Calculated properties

According to LDA, W₂HfS₆ in P3m1 has a computed band gap of 0.00 eV.